DFT results

compound & symmetry & theory & result \\
\hline
SrMoCoP2 & I-4m2 & r2SCAN + spin-orbit coupling & magnetic anisotropy energy density 0.19 MJ/m³; magnetic anisotropy energy (MAE) 0.11 meV per magnetic atom \\
ZnCo$_6$Y$_{12}$ & Im-3 & r²SCAN & shear modulus G 25.6 GPa; universal anisotropy index A^U 0.12 \\